Computed values

HgIn2Te4 (Aem2)
functional: LDA
remark: doubtful: it includes the strain energy of another functional's geometry
formation energy per atom: -0.23 eV per atom

CdZn5S3Te3 (P3m1)
functional: LDA
formation energy per atom: -0.53 eV per atom

PdNiSi2 (Pmc2_1)
functional: PBEsol
formation energy per atom: -0.60 eV per atom

NbMo3N4 (C2/m)
functional: PBE
formation energy per atom: -0.54 eV per atom